* tetragonal PbTiO3(001) thin film (space group P4mm) with gold (001) top and bottom electrodes shorted together, 16 cation planes from TiO2 at the bottom to PbO at the top, Au (fcc) strained to the film's in-plane cell, sharp-interface monodomain model, P directed bottom to top after flipping spontaneously: PBEsol with a finer k-mesh on r²SCAN+rVV10 geometries (remark: the same calculation in HSE06 missed its lab check; the electrode is strained by up to 5.7%) electron SBH at the interface on the tail side of the polarization vector 1.08 eV, electron injection barrier at the electrode to which the polarization points 0.33 eV, hole Schottky barrier height with polarization pointing away from the interface 0.56 eV, hole barrier height for polarization directed toward the interface 1.31 eV
* short-circuited TaC(111)/Hf0.5Zr0.5O2(001)/TaC(111) capacitor with a polar Pca2_1 film and C-terminated electrodes, 8 cation planes thick, ordered alloy, rock-salt TaC strained to fit the film, single domain, polarization counted from cubic fluorite: r²SCAN+rVV10 (remark: the same calculation in HSE06 missed its lab check; an electrode reconstructed; an interface reacted) electron injection barrier at the electrode to which the polarization points 2.63 eV, hole barrier height for polarization directed toward the interface 2.04 eV